DFT results

## As4Ga5Sb [No. 8], neutral arsenic vacancy (site 4 of 4), 30 atoms/cell
revPBE+D3 results
computed widest band gap in the vicinity of the Fermi level: 0.261 eV
computed HOMO-LUMO gap: 0.000 eV